Computed values

| Formula | Symmetry | Method | Volume [Å³ per atom] |
|---|---|---|---|
| Mo$_{5}$WTiTa | I4mm, no. 107 | PET-OMat-S (machine-learned potential) | 16 |